Calculated properties

At the DFT-PBEsol level, Al3GaN4 (P-43m, no. 215) shows an energy relative to the composition-weighted average of GaN and AlN in their F-43m forms of 0.693 meV atom⁻¹.
According to rSCAN, CuAu-ordered AlGaN2 (remark: doubtful: it includes the strain energy of another functional's geometry) has an energy relative to the composition-weighted average of GaN and AlN in their F-43m forms of 0.515 meV atom⁻¹.